- γ′-TiCo3, -2.4% (110) biaxial strain: WC max. atomic spin moment m_s 0.321 μB
- rhombohedral CoSnF6 (R-3, #148): LDA+U max. atomic spin moment m_s 2.696 μB